First-principles data

crystal; symmetry; system; method; remark; ΔE_f [eV]
Ca-Mn-In compound CaMnIn5; P4/mmm; V_In× defect (11-fold site), 28-atom cell, from the pure elements; PET-OMat-S (machine-learned potential); -; 1.09
Cs3As; P63cm; neutral Cs vacancy (next to 4 As and 8 Cs), 24-atom cell, Cs-rich; PBEsol; -; 0.73
Nb-W-Mo compound NbW5Mo2; C2/m; V_W× defect (next to 2 Nb and 6 W), 24-atom cell, from the pure elements; r2SCAN; -; 4.14
HgSnS; P-1; neutral Hg-on-Sn antisite, 36-atom cell, from the pure elements; HSE06; doubtful: it includes the strain energy of another functional's geometry; 0.47
scandium ruthenium rhodium boride (ScRuRh2B); P4/mmm; H_i× defect, 30-atom cell, from the pure elements; BEEF-vdW; doubtful: it includes the strain energy of another functional's geometry; -0.18
Ti-Mo-Pd compound Ti2MoPd; Fm-3m; N_i× defect, 32-atom cell, from the pure elements; r2SCAN; -; -0.49
bismuth niobium oxide (BiNbO4); I4_1/a; V_Nb× defect, 24-atom cell, from the pure elements; r2SCAN; -; 14.48
chromium palladium oxide (CrPd2O6); -; Cr_Pd× defect in a sheet, 27-atom cell, from the pure elements; PBEsol; -; -3.92
scandium rhodium copper silicide (ScRhCuSi2); I-4m2; Cu_Rh× defect, 25-atom cell, from the pure elements; SCAN+rVV10; doubtful: it includes the strain energy of another functional's geometry; 1.19
calcium gold zinc germanide (CaAuZn2Ge); I4mm; Ge_Au× defect, 25-atom cell, from the pure elements; HSE06; doubtful: it includes the strain energy of another functional's geometry; 0.35
ordered Sn0.125Ge0.875Te; Pm; V_Te× defect (site 3 of 6), 32-atom cell, from the pure elements; LDA; doubtful: it includes the strain energy of another functional's geometry; 2.41
Y-Ir-Ga compound Y2Ir3Ga; R-3m; V_Y× defect, 24-atom cell, from the pure elements; r2SCAN; -; 2.85
AuBiOS; Cmme; Bi_S× defect, 32-atom cell, from the pure elements; r2SCAN; doubtful: the cell's symmetry or starting geometry may have kept it from a lower structure; 2.51
potassium strontium chromium oxide (K2SrCr2O8); R-3m; V_O× defect (2-fold site), 52-atom cell, from the pure elements; HSE06; doubtful: it includes the strain energy of another functional's geometry; 3.19
Ag2ZnCl4; I-4; neutral Ag vacancy (site 1 of 2), 35-atom cell, from the pure elements; PET-OMat-S+D3(BJ) (machine-learned potential); -; 0.50
BaO8S2Zn; P-3; V_O× defect (4-fold site), 36-atom cell, from the pure elements; SevenNet-0 (machine-learned potential); -; 2.93
potassium sodium gold oxide (K2Na3AuO4); C2/m; V_K× defect, 30-atom cell, from the pure elements; PBEsol; -; 2.13
Ni4AgAl5; P4/mmm; neutral Ag vacancy, 40-atom cell, from the pure elements; r²SCAN+rVV10; -; 0.58
V-W-Mo compound V3WMo4; P4/mmm; Vac_W× defect, 32-atom cell, from the pure elements; MACE-MPA-0 (machine-learned potential); -; 3.71
Fe6Ge2P; P-62m; V_Fe× defect (13-fold site), 27-atom cell, from the pure elements; HSE06; doubtful: it includes the strain energy of another functional's geometry; 0.47
InPb2I5; Fmmm; neutral Pb vacancy (site 2 of 2), 32-atom cell, from the pure elements; r2SCAN; doubtful: the cell's symmetry or starting geometry may have kept it from a lower structure; 2.92
Ca-La-Zn compound Ca3LaZn8; P3; V_Zn× defect (site 3 of 4), 36-atom cell, from the pure elements; PET-OMat-S (machine-learned potential); -; 0.92
platinum sulfide (Pt2S3); R-3m; V_S× defect (site 1 of 3), 30-atom cell, S-rich; HSE06+D3(BJ); doubtful: it includes the strain energy of another functional's geometry; 2.84
Ga2HgS2Se2; P1; V_Hg× defect, 35-atom cell, from the pure elements; LDA; doubtful: it includes the strain energy of another functional's geometry; 2.52
ordered Zr0.5Ti0.5SeTe; -; V_Se× defect in a sheet, 36-atom cell, from the pure elements; LDA; doubtful: it includes the strain energy of another functional's geometry; 2.23
Mg-Ag compound Mg4Ag3; R-3; V_Ag× defect, 28-atom cell, Ag-rich; LAK; doubtful: it includes the strain energy of another functional's geometry; 0.60
Mg-Ni-Cu compound Mg4NiCu2; R-3m; Cu_i× defect, 28-atom cell, from the pure elements; PET-OMat-S (machine-learned potential); -; -0.27
rubidium platinum hydride (Rb3PtH5); P4/mbm; Rb_i× defect, 36-atom cell, from the pure elements; r²SCAN+D3(BJ)-ATM; doubtful: it includes the strain energy of another functional's geometry; 1.55
Ag-Al compound Ag3Al4; R3; Al_i× defect, 28-atom cell, Al-rich; PBEsol; -; 2.23
iron cobalt phosphide (FeCo6P4); P-6m2; V_Co× defect (4-fold site), 33-atom cell, from the pure elements; mBEEF; "not the ground state; doubtful: it includes the strain energy of another functional's geometry"; 1.18
Ga2Al5P7; Imm2; neutral Al interstitial, 28-atom cell, from the pure elements; PBEsol; -; 3.46
Rh-Sn compound Rh3Sn7; Im-3m; V_Sn× defect (7-fold site), 40-atom cell, Sn-rich; HSE06; doubtful: it includes the strain energy of another functional's geometry; 0.59